Computed values

formula	space group	method	average distance from the Rb site to its first coordination shell [Å]
Rb2TlGaSe6	Cm	PBEsol	3.726
Rb2HSeI	P21/m	r2SCAN	3.467